First-principles data

We ran r2SCAN on the (010) facet of KSnH (P21/m) (13.7 Å film) and found that its E_surf is 0.47 J/m^2.